Q: What does a mean-field microkinetic model on r2SCAN+rVV10//rev-vdW-DF2 (worse than guessing on published processes) give for thermal ALD of Cu on Cu(111) from Cu(hfac)(cod), then (CH3)2NNH2 (doses: 10 Pa for 2 s then 100 Pa for 10 s, with 5 s purges, cod: 1,5-cyclooctadiene, hfac: hexafluoroacetylacetonate) (remark: this model missed its lab check; the precursor already loosens a ligand as it lands; the model has no sink for the precursor's carbon, so any that stays limits growth; no growth of Cu, with solid C favoured; that may be false, as this functional puts deposition too far uphill; a gap in growth may be false, as a full layer can jam in the model)?
A: The net Cu growth per cycle (300 °C) is 0.0072 atoms/nm² and the net Cu growth per cycle (400 °C) is 0.00 atoms/nm².